DFT results

r2SCAN ΔSCF on r2SCAN+rVV10 geometries run on Ru(0001), with a full layer of H in fcc hollows, C atom (bonded to 3 H and N; one of 3 alike) of intact adsorbed AlH3(NMe3), coverage 0.99 per nm² (remark: not checked against measurements; the hole is probably overscreened in this small cell; a charge-transfer final state, so the main line may lie higher) finished: core-level C 1s binding-energy shift (relative to C bonded to 3 H and N in gaseous AlH3(NMe3), after adding the adsorbate-free surface's work function) = -0.06 eV, final-state (screening) part of the C 1s shift (relative to C bonded to 3 H and N in gaseous AlH3(NMe3), after adding the adsorbate-free surface's work function) = -1.29 eV
r2SCAN run on amorphous InGaZnO4, O atom (bonded to 3 Ga; 3.62 Å from the defect) at an O vacancy holding one H (charge -1; as H on metal; the missing O was bonded to 1 In and 2 Ga; nearest metals Ga at 1.7 Å, Ga at 1.8 Å, In at 2.4 Å, Zn at 2.8 Å and Zn at 3.2 Å) (remark: not checked against measurements; a learned potential made the glass; metals trap two of the electrons, and in HSE06 such forms are almost never as stable as charge +1; without the cell's charged background, about 0.2 eV higher per unit of positive charge; with the core hole its sign may differ) finished: O 1s binding energy shift in the initial-state approximation, relative to the O mean in the pristine film = -0.03 eV, initial-state ΔBE(O 1s) vs. the same atom without the defect = -0.11 eV
PBEsol run on copper (Cu) [Fm-3m], solute element Bi at the (111)-oriented free surface, vicinal (332) face without reconstruction, 11.7 Å terraces separated by close-packed B ledges (triangular microfacets), one Bi solute per 7.6 Å of ledge, replacing an outermost-layer Cu atom at the foot of the ledge finished: Δz above the unrelaxed step-edge atoms = -1.43 angstrom, lateral position relative to the bulk-terminated step edge (lower-terrace side positive) = 1.04 angstrom, nearest Bi–Cu separation = 2.56 angstrom
ωB97M-V/SMD//B3LYP-D4 run on the aqueous cleavage of the Si-O bond of Si(OH)3-OC(O)CH3 (a cluster model of deposited SiO2) by HF2⁻, 3 further explicit waters, etchant at 1 mol/L, associative path (remark: this method missed its lab check) finished: free energy of the pre-reaction complex with respect to the isolated reactants at 25 °C = 8.0 kJ mol⁻¹, ΔG‡(TS1) vs. separated reactants (Si–F formation + H transfer, 25 °C) = 23.9 kJ mol⁻¹, Gibbs free energy change for forming the intermediate adduct from the separated reactants at 25 °C = -1.8 kJ mol⁻¹, Gibbs energy of the Si–O cleavage/H-transfer transition state TS2 at 25 °C relative to the reactants at infinite separation = 7.3 kJ mol⁻¹, ΔG of the product complex vs. separated reactants (25 °C) = -14.7 kJ mol⁻¹
HSE06 on r2SCAN geometries run on amorphous Ga2O3, Ga atom (bonded to 5 O at 1.91 to 1.99 Å), defect-free, quenched sample 8 (remark: such values missed their lab check; a learned potential made the glass) finished: ⁷¹Ga quadrupolar coupling constant C_Q = 26.5 MHz
r2SCAN run on monoclinic hafnium dioxide [P21/c], N–N complex (N_O–N_O), O sites with 3 Hf ligands, mean bond length 2.08 Å, and 3 Hf ligands, mean bond length 2.08 Å, net spin moment 1 μB when the charge is +3 and 2 μB when it is +2, metastable geometry at charge +2 (remark: it has rearranged away from the named sites; the host also self-traps holes; such energies were too low in their lab check) finished: vertical emission energy for radiative hole capture at charge state +2 = 0.24 eV, vertical optical ionization energy, hole to the valence band, initial charge state +3 = 2.89 eV
harmonic transition-state theory on rev-vdW-DF2 run on elementary step SiClF3* → SiClF2* + F* on the Si-terminated ZrSi2(021) surface, axes c < a < b (remark: this method missed its lab check on barriers; the saddle is mainly another motion than the bond's breaking) finished: log10 of the rate constant of the forward reaction in s⁻¹ at 200 °C = 8.4, log10 of the rate constant of the forward reaction in s⁻¹ at 300 °C = 9.0, log10 of the rate constant of the forward reaction in s⁻¹ at 400 °C = 9.4, common logarithm of the rate constant of the back reaction in s⁻¹ per site, at 300 °C and unit coverages = 1.6, log10 of the reactive sticking coefficient at 300 °C = -4.9
r2SCAN+rVV10 run on amorphous CaMgSi2O6 network, reaction Si-O + HF → Si-F + H-O of one molecule with one Si-O bond, 3 typical bonds, averaged (remark: this method missed its lab check on reaction energies; a learned potential made the glass; the search is unsure in glasses with a metal; many such bonds gave no path) finished: E(product) − E(empty glass) − E(free molecule) = -0.15 eV